Calculated properties

PBEsol+D3 gives a nanosheet of CdBiO2Cl an ionization potential (IP) of 6.85 eV. HSE06@PBE predicts that the (11-20) surface plane of Mg2SSe (R3m, no. 160) (thickness t = 4.1 Å) has an ionization potential (IP) of 7.17 eV. DFT-PBE predicts that a sheet of W3S5Se (Cm) (1 layer) (remark: doubtful) has an ionization potential (IP) of 5.47 eV. DFT (r2SCAN) gives the (010) surface of Nb2Se3 (P21/m) (3.4 Å film) an ionization potential (IP) of 4.82 eV.